DFT results

Q: What does PBEsol give for Mo₃N₄Ta (R3̄m) (P = 12 GPa)?
A: The electronic density of states near the Fermi level (within about 0.2 eV) is 0.634 states/eV per atom.

Task: estimate the r2SCAN+D3(BJ) result for ordered Ge₀.₅Si₁.₅C₃ (Cm) (biaxial ε_∥ = -2.4%, (010) plane).
Answer: electronic density of states near the Fermi level (within about 0.2 eV) 0.061 states/eV per atom

Q: What does LDA give for BaCu3Ga4 (P4/mmm) (+1.5% biaxial strain in the (001) plane)?
A: The electronic density of states near the Fermi level (within about 0.2 eV) is 0.454 states/eV per atom.

Task: estimate the PBE result for MnP-type NiSi (Pnma).
Answer: electronic density of states near the Fermi level (within about 0.2 eV) 0.256 states/eV per atom and energy per atom referenced to the P213 structure -96.63 meV atom⁻¹

Task: estimate the PBE result for GeLaSn (I4̄m2).
Answer: electronic density of states near the Fermi level (within about 0.2 eV) 0.442 states/eV per atom

Task: estimate the PBE result for MnNiAl2 (P4/mmm).
Answer: electronic density of states near the Fermi level (within about 0.2 eV) 0.457 states/eV per atom, ⟨v_F⟩ 4.362 10⁵ m/s, spin polarization ratio near the Fermi energy -21.58 % and largest local spin magnetic moment μ_spin 2.207 Bohr magnetons

Task: estimate the PBEsol result for alpha-Ga (ε_biax = -4.5% in the (001) plane, all other strains zero).
Answer: electronic density of states near the Fermi level (within about 0.2 eV) 0.178 states/eV per atom, strain-induced change in total energy 41.84 meV atom⁻¹ and direction-averaged in-plane stress σ_ip (positive for tension) -8.693 GPa

Task: estimate the r²SCAN result for B2 CoGa (Pm3̄m).
Answer: electronic density of states near the Fermi level (within about 0.2 eV) 0.619 states/eV per atom, ⟨v_F⟩ 2.512 10⁵ m/s, G_VRH 82.89 GPa, Hill Young's modulus E_H 218.8 GPa, elastic stiffness c11 262.3 GPa and elastic stiffness c12 171.9 GPa

Q: What does PBE give for Cu₃Ni₃Sn₂ (R3m) (P = 10 GPa)?
A: The electronic density of states near the Fermi level (within about 0.2 eV) is 0.427 states/eV per atom.

Q: What does PBEsol give for As₂CrRu (Pmc2₁) (remark: doubtful)?
A: The electronic density of states near the Fermi level (within about 0.2 eV) is 0.719 states/eV per atom and the spin polarization ratio near the Fermi energy is 4.90 %.

Q: What does PBE give for AgCu₂Ni₃Sn₂ (Pmm2) (biaxial ε_∥ = +3.6%, (001) plane)?
A: The electronic density of states near the Fermi level (within about 0.2 eV) is 0.594 states/eV per atom, the strain-induced change in total energy is 16.53 meV atom⁻¹ and the direction-averaged in-plane stress σ_ip (positive for tension) is 4.909 GPa.

Q: What does LDA give for CuO₂Sn (P4mm) (+4.5% [001] uniaxial strain)?
A: The electronic density of states near the Fermi level (within about 0.2 eV) is 0.408 states/eV per atom and the ⟨v_F⟩ is 3.391 10⁵ m/s.

Q: What does WC give for NRu₃Zn (Pm3̄m)?
A: The electronic density of states near the Fermi level (within about 0.2 eV) is 0.950 states/eV per atom.

Q: What does LDA give for Ba2VRuO6 (P4/mmm) (+3.6% shear strain between [100] and [001])?
A: The electronic density of states near the Fermi level (within about 0.2 eV) is 0.471 states/eV per atom and the largest local spin magnetic moment μ_spin is 0.676 Bohr magnetons.

Q: What does r²SCAN give for rutile-type O₂Ta?
A: The electronic density of states near the Fermi level (within about 0.2 eV) is 0.385 states/eV per atom.

Q: What does PBE+D3(BJ) give for CuIn₂ (Fm3̄m) (relaxed from Fm-3m at 20 GPa)?
A: The electronic density of states near the Fermi level (within about 0.2 eV) is 0.267 states/eV per atom and the ⟨v_F⟩ is 13.42 10⁵ m/s.

Task: estimate the BLYP result for Ni2Cu3Al3 (P4mm) (at 15 GPa).
Answer: electronic density of states near the Fermi level (within about 0.2 eV) 0.361 states/eV per atom

Q: What does PBE give for B82 InNi₂ (P = 6 GPa) (remark: doubtful)?
A: The electronic density of states near the Fermi level (within about 0.2 eV) is 0.626 states/eV per atom.

Q: What does LDA give for LaAgSb2 (P4/nmm) (remark: doubtful)?
A: The electronic density of states near the Fermi level (within about 0.2 eV) is 0.260 states/eV per atom.

Q: What does PW91 give for CrMoN₂ (P3̄m1) (ε_biax = +2% in the (0001) plane, all other strains zero)?
A: The electronic density of states near the Fermi level (within about 0.2 eV) is 0.690 states/eV per atom and the ⟨v_F⟩ is 4.240 10⁵ m/s.

Q: What does PBEsol give for CGe₂Si₃ (I4̄m2)?
A: The electronic density of states near the Fermi level (within about 0.2 eV) is 0.089 states/eV per atom.

Task: estimate the PBE result for AgCo₂Cu (P6̄m2) (remark: doubtful).
Answer: electronic density of states near the Fermi level (within about 0.2 eV) 0.989 states/eV per atom

Q: What does PBE give for HfTiGe2 (Cmmm) (+3% uniaxial strain along [010])?
A: The electronic density of states near the Fermi level (within about 0.2 eV) is 0.505 states/eV per atom, the strain-induced change in total energy is 3.943 meV atom⁻¹ and the uniaxial normal stress (compression negative) is 2.625 GPa.

Q: What does optB88-vdW give for Ag₂Ba₂BiP (P6̄m2) (remark: doubtful)?
A: The electronic density of states near the Fermi level (within about 0.2 eV) is 0.076 states/eV per atom.